When unstrained NaBr (rock-salt, Fm-3m) is measured, the band gap is 7.5 eV (approximate). When rock-salt NaBr (space group Fm-3m) (-2% uniaxial strain along [110]) is calculated with HSE06@PBE, the theoretical E_g^dir is 5.284 eV. When triclinic MoN2F4 (space group P-1) (at 4 GPa) is calculated with vdW-DF2, the largest atomic spin magnetic moment is 1.706 μ_B.